According to rev-vdW-DF2, the Nb(110) slab with a single N-for-Nb substitution at 4.6 Å depth (structural relaxation displaces nitrogen from the site) (remark: this method missed its lab check on pure metals) has a substitutional impurity formation energy (μ_N set by gaseous NH3 minus 3/2 H2, μ_Nb by bulk solid Nb) of 0.71 eV.
At the r²SCAN+rVV10 on rescaled rev-vdW-DF2 geometries level, Zn in place of one Si atom in the top plane of the Si-terminated hexagonal MoSi2(10-11) surface (remark: the same calculation in rev-vdW-DF2 missed its lab check on pure metals) shows a reaction energy ΔE for host + Zn(s) → Zn-substituted host + Si(s) of 0.87 eV and an energy change on moving the impurity to this site from an equivalent site 4.5 Å below the surface of -0.03 eV.
According to r²SCAN+rVV10 on rescaled rev-vdW-DF2 geometries, Ni/Si-terminated NiSi(010) with one Ni atom 0.1 Å below the surface replaced by Zn (lattice constants ordered b < a < c, zinc displaced from the site upon relaxation) (remark: the same calculation in rev-vdW-DF2 missed its lab check on pure metals) has an E_f(Zn_Ni) vs. solid Zn and FM bulk Ni of 0.53 eV and an energy change on moving the impurity to this site from an equivalent site 5.0 Å below the surface of -1.60 eV.
According to RPBE on rescaled rev-vdW-DF2 geometries, substitutional Mg on one Si site 0.6 Å below the Si-terminated C54-TiSi2(111) surface (unit cell with a < b < c, Mg leaves the site during geometry optimization) (remark: the same calculation in rev-vdW-DF2 missed its lab check on pure metals; the clean surface is partly reconstructed) has a reaction energy ΔE for host + Mg(s) → Mg-substituted host + Si(s) of 0.74 eV and an energy change on moving the impurity to this site from an equivalent site 4.4 Å below the surface of -0.62 eV.
According to RPBE on rescaled rev-vdW-DF2 geometries, W in place of one Cu atom 5.4 Å below the Cu(100) surface (remark: the same calculation in rev-vdW-DF2 missed its lab check on pure metals) has a reaction energy ΔE for host + W(s) → W-substituted host + Cu(s) of 2.03 eV.
At the rev-vdW-DF2 level, the CoSi2(111) slab with one Ta atom substituted at the Co site 0.7 Å below its Si-terminated surface (remark: this method missed its lab check on pure metals; the thin clean slab is slightly more stable with its upper planes slid) shows an E_f(Ta_Co) vs. solid Ta and FM bulk Co of 1.62 eV and an energy change on moving the impurity to this site from an equivalent site 3.8 Å below the surface of -0.78 eV.
At the BEEF-vdW on rescaled rev-vdW-DF2 geometries level, Cl in place of one Al atom in the top plane of the Al-terminated RuAl(100) surface (remark: the same calculation in rev-vdW-DF2 missed its lab check on pure metals; metastable, as the impurity lies over 1 eV lower away from the site) shows a formation energy of substitutional Cl on the Al site relative to HCl(g) − 1/2 H2(g) and Al(s) of 2.41 eV and an energy change on moving the impurity to this site from an equivalent site 5.8 Å below the surface of -2.75 eV.
At the BEEF-vdW on rescaled rev-vdW-DF2 geometries level, a single Cl-for-Al substitution in the surface plane of RhAl(110) with mixed Al/Rh termination (structural relaxation displaces chlorine from the site) (remark: the same calculation in rev-vdW-DF2 missed its lab check on pure metals) shows a formation energy of substitutional Cl on the Al site relative to HCl(g) − 1/2 H2(g) and Al(s) of 1.32 eV and an energy change on moving the impurity to this site from an equivalent site 4.3 Å below the surface of -4.71 eV.
At the rev-vdW-DF2 level, B in place of one Si atom 0.4 Å below the Si-terminated TaSi2(10-12) surface (B relaxes off the site) (remark: this method missed its lab check on pure metals) shows a substitutional impurity formation energy (μ_B set by gaseous BH3 minus 3/2 H2, μ_Si by bulk solid Si) of 0.00 eV and an energy change on moving the impurity to this site from an equivalent site 4.2 Å below the surface of -0.41 eV.
At the BEEF-vdW on rescaled rev-vdW-DF2 geometries level, Pt in place of one Si atom 4.6 Å below the Si-terminated NiSi2(111) surface (remark: the same calculation in rev-vdW-DF2 missed its lab check on pure metals) shows a reaction energy ΔE for host + Pt(s) → Pt-substituted host + Si(s) of -0.61 eV.
At the RPBE on rescaled rev-vdW-DF2 geometries level, Si in place of one Ir atom 4.4 Å below the Ir(111) surface (remark: the same calculation in rev-vdW-DF2 missed its lab check on pure metals) shows a reaction energy ΔE for host + Si(s) → Si-substituted host + Ir(s) of -0.25 eV.
At the BEEF-vdW on rescaled rev-vdW-DF2 geometries level, B_Ta defect at a depth of 3.7 Å in N-terminated ε-TaN(10-11) (structural relaxation displaces boron from the site) (remark: the same calculation in rev-vdW-DF2 missed its lab check on pure metals) shows a substitutional impurity formation energy (μ_B set by gaseous BH3 minus 3/2 H2, μ_Ta by bulk solid Ta) of 3.37 eV.